Computed values

[PBEsol+D3(BJ)] tetragonal SrC2, biaxially strained by -4.5% in the (001) plane, cell otherwise fixed: E_strained − E_unstrained = 35.74 meV/atom, half-trace of the in-plane stress tensor (compression negative) = -7.880 GPa
[LDA] Zn2SnSiN4 (I-4), +1% biaxial strain in the (001) plane: E_strained − E_unstrained = 1.655 meV/atom, half-trace of the in-plane stress tensor (compression negative) = 2.292 GPa